- beryllium-doped GaP with a dopant concentration of 10^15.3 cm⁻³, annealed at 550 °C after growth at 600 °C, an anion share of 0.57 and a hydrogen partial pressure of 10^−1 bar: HSE (33% exact exchange) defect energies in mass action log10 of the holes per cm³ 15.30
- WS$_{2}$ doped to 10^18.7 cm⁻³ with tantalum and grown at 700 °C with the anion chemical potential a fraction 0.1 of the way from the anion-poor to the anion-rich limit: VASP (PBEsol with hybrid band edges) log10 of the holes per cm³ 17.37, acceptor level 0.203 eV, log10 of the solubility per cm³ 20.47, supersaturation -0.688 eV
- magnesium-doped CuScO$_{2}$ with a dopant concentration of 10^20.4 cm⁻³, grown at 1100 °C and a hydrogen partial pressure of 10^0 bar with anion and copper shares of 0.8 and 1 respectively: VASP (PBEsol with hybrid band edges) (remark: hydrogen from H2 or its compound with the anion, whichever gives it the lower chemical potential) log10 of the holes per cm³ 17.86, log10 of the compensating charge per cm³ 20.37, log10 of the solubility per cm³ 20.81, supersaturation -0.211 eV
- Ge, doped with 10^19.9 cm⁻³ Ga and 10^16 cm⁻³ P, grown at 900 °C with 10^−4 bar of hydrogen, annealed at 600 °C: VASP (PBEsol with hybrid band edges) log10 of the holes per cm³ 19.90, acceptor level 0.00817 eV, log10 of the compensating charge per cm³ 15.82, supersaturation -0.519 eV